First-principles data

According to DFT-PBE, a two-dimensional structure of rhombohedral BiSbSe₃ [R3m] (thickness of 2 layers) (remark: doubtful) has an electron affinity of 4.98 eV.

According to PBE+D3(BJ), monoclinic TaWS₂Se₂ [Pm] has a mean spacing of the layers of 6.151 Å.

According to PBEsol0, Pb4Te3Se [Pm-3m] (remark: doubtful: it includes the strain energy of another functional's geometry) has an energy of mixing from PbSe and PbTe in the Fm-3m structure of 29.37 meV/atom.

At the vdW-DF-cx level, cubic SrBi₃ [Pm3̄m] shows a volume of 32.1 Å³ per atom.

According to PET-OMat-S (machine-learned potential), YScPb [I4/mmm] has a volume of 27.5 Å³ per atom.

At the DFT-PBEsol level, the orthorhombic Fe₃CoPdNi(010) surface [Amm2] (5.6 Å slab) (remark: doubtful: it includes the strain energy of another functional's geometry) shows a surface energy of 2.47 J/m².

At the PBE+D2 level, a sheet of alpha-SnO [P4/nmm] (5 layers) shows an ionization energy of 4.16 eV. Measurements on SnO (P4/nmm) find an ionisation energy of 4.65 eV (film, p-type, measured in air, photoelectron spectroscopy in air).

At the DFT-PBE level, the tetragonal NbN(110) surface [I4₁md] (5.1 Å slab) shows a mean distance to the nearest neighbour of 2.122 Å, a distance between the film's outermost nuclei of 4.028 Å and a shortest distance between two atoms of 2.094 Å.

According to DFT-PBE, the zincblende CdS(110) surface (4.2 Å slab) has an electron affinity of 3.91 eV. When CdS (P63mc) is measured, the electron affinity is 4.5 eV.

According to PBEsol+SOC, tetragonal LaPd₂Ge₂ [I4/mmm] has a density of states within about 0.2 eV of the Fermi level of 0.572 states/eV per atom.

At the r2SCAN+rVV10 level, a two-dimensional structure of hexagonal WSeTe [P6₃mc] (1L nanosheet) shows a calculated band gap of 1.56 eV.

According to DFT-PBE, monoclinic MnFeAl₂F₁₀ [C2/m] has a density of 3.376 g/cm³, a mean distance to the nearest neighbour of 1.842 Å, a lattice constant a of 9.883 Å, a lattice constant b of 3.627 Å, a lattice constant c of 9.888 Å and a β of the conventional cell of 100.1 °.

At the DFT-PBEsol level, triclinic ScInGa₂Al₄O₁₂ [P1] shows a volume of 10.7 Å³ per atom.

According to DFT (LDA), Si_{Ca} in cubic CaF₂ [Fm3̄m] (1 of 8 replaced) has a lattice constant a of 5.354 Å, a mean distance from the doped site to its 8 nearest neighbours of 2.355 Å and a change in volume per atom of 1.243 %.

At the DFT (LDA) level, a two-dimensional structure of 3R-NbS₂ [R3m] (thickness of 2 layers) shows a work function of 6.36 eV.

According to DFT (LDA), the B1 AgCl(001) surface (8.4 Å slab) has an ionization energy of 5.94 eV. Experiment gives AgCl (Fm-3m) an ionisation energy of 6 eV (photoemission threshold).